First-principles data

Ga2 Lu6 N1 (Fm-3m, cubic) by HSE -> Poisson's ratio ν_H in the Hill approximation 0.239, polycrystalline longitudinal sound velocity 3.594 km/s, shear sound speed (polycrystalline) 2.103 km/s, θ_D^el 246.5 K
C4 Ti2 W1 Zr1 (C2/m, monoclinic) by HISS -> atomic volume 10.6 A^3/atom
V4Cr (R-3m) by SCAN -> DOS near E_F (about ±0.2 eV) 1.366 states/eV per atom
As2 Cr1 Ru1 (Pmc2_1, orthorhombic) by SevenNet-0 (machine-learned potential) (remark: without LO-TO splitting) -> highest optical phonon frequency at Γ 231 cm⁻¹
Nb2 Se10 Sn3 (C2/m, monoclinic) by rev-vdW-DF2 (remark: doubtful: the gap is so narrow that the bands may be crossed or inverted) -> theoretical band gap 0.05 eV
B1 Bi5 Ga3 In1 (R3m, rhombohedral), same cell size and shape as InGa3BSb5 by MGGAC -> DOS near E_F (about ±0.2 eV) 0.065 states/eV per atom
PtAu4 (Immm) by rVV10 (remark: doubtful: it includes the strain energy of another functional's geometry) -> heat of formation 0.06 eV per atom
O3 Sr1 (P-42_1m, tetragonal) by HSE -> theoretical smallest direct gap 4.753 eV, arithmetic mean of the Voigt and Reuss shear moduli 39.84 GPa, Young's modulus (Voigt–Reuss–Hill average) 101.1 GPa, elastic tensor component C11 127.6 GPa, elastic tensor component C12 81.67 GPa, elastic tensor component C13 23.70 GPa
Be1 Mg1 Se4 Zn2 (I-42m, tetragonal) by BEEF-vdW -> heat of formation -0.86 eV per atom
Co2 Mo1 Nb1 Ru2 (Cm, monoclinic), -0.5% equibiaxial strain in (001) by GGA-PBEsol -> atomic volume 13.1 A^3/atom
Y2ScIrAl3Sn2 (Amm2) by SevenNet-0 (machine-learned potential) -> softest optical mode frequency at q = 0 (negative if unstable) 62.66 cm⁻¹
Al6 Ni1 Pt1 Ti4 (Imm2, orthorhombic) by r²SCAN -> atomic volume 15.0 A^3/atom